Computed values

We ran r2SCAN on a neutral rhodium-on-gold antisite (RhAu) (5-fold site) in tetragonal Zn4Au3RhLa2 in P-4m2 (30-atom cell) and found that its average outward displacement of the defect's nearest neighbors is -0.113 Å and its maximum host-atom displacement is 0.192 Å. When monoclinic HgCd3MgO5 in Cm is calculated with vdW-DF-C09, the density of states N(E) averaged over approximately E_F ± 0.4 eV is 0.141 states/eV per atom. When a free-standing 2D crystal of orthorhombic InSb3S6 in Cmc21 (2 layers) is calculated with r2SCAN, the directional harmonic mean hole mass ⟨1/m_h*⟩⁻¹ is 1.053 m_e. We ran r2SCAN on gallium incorporated on the aluminum sublattice (GaAl) in trigonal Al2HfSr3O9 in P-3m1 (16.7% Ga) and found that its density of states N(E) averaged over approximately E_F ± 0.4 eV is 0.590 states/eV per atom. When copper incorporated on the palladium sublattice (CuPd) in rhombohedral GaPd2RhSc4 in R-3m (1 in 8) is calculated with SOGGA (remark: doubtful: it includes the strain energy of another functional's geometry), the substitution energy E_sub is 1.1 eV. We ran PBEsol on tetragonal CrGeO4(110) in I41md (4.4 Å film) and found that its electron affinity is 6.3 eV. We ran MGGAC on zinc incorporated on the tin sublattice (ZnSn) in 4H-tin(IV) sulfide (1 in 8) and found that its total spin moment m_s of the cell is 2.008 μB and its largest local magnetic moment (spin contribution) is 0.202 μB. When rhombohedral NiFe4Mn2(11-20) in R-3m (4.8 Å film) is calculated with PET-OMat-S (machine-learned potential), the surface energy per unit area is 2.6 J m-2. When bismuth incorporated on the tellurium sublattice (BiTe) (site 1 of 2) in monoclinic Ca5SrTe6 in C2/m (1 in 18) is calculated with r2SCAN, the lattice parameter a is 7.901 Å, the lattice parameter b is 13.63 Å, the unit cell dimension c is 7.898 Å, the mean distance between the dopant and its 6 nearest neighbours is 3.234 Å and the atomic volume change ΔΩ/Ω_0 is 0.266 %. We ran HSE06 on tetragonal NiTl2Br4 in P4/mmm and found that its directional harmonic mean hole mass ⟨1/m_h*⟩⁻¹ is 0.795 m_e. When HfZr2Fe2Co7 in C2 is calculated with r2SCAN, the mean atomic volume is 13 Å³/atom. When tetragonal GaZn3La2Ge4 in P-4m2 is calculated with WC, the density of states N(E) averaged over approximately E_F ± 0.4 eV is 0.344 states/eV per atom. When Ti substituting for Pt in fluorite-type PtAl2 in Fm-3m (1 in 8) is calculated with HSE06, the substitution energy E_sub is 5.1 eV. We ran PBEsol on sulfur incorporated on the arsenic sublattice (SAs) in chalcopyrite cadmium silicon diarsenide (1 in 16) and found that its substitution energy E_sub is 0.2 eV. We ran PBEsol on monoclinic Sn2AuPdLa in P21/m and found that its Θ_D (elastic) is 195.3 K. We ran HSE06 on copper incorporated on the iron sublattice (CuFe) (13-fold site) in hexagonal diiron silicide in P-62m (1 in 18) and found that its substitution energy E_sub is 0.6 eV.